Simulation summary

| Compound | System | Theory | Permanent dipole moment [D] |
|---|---|---|---|
| gaseous SiH2(NH2) | name: amidodihydridosilicon | ωB97M-V without VV10//ωB97X-D3(BJ) | 1.51 |